DFT results

[r²SCAN] CrB on a 3C-SiC(110) substrate: interfacial energy per unit area (γ_int) = 2.78 J m-2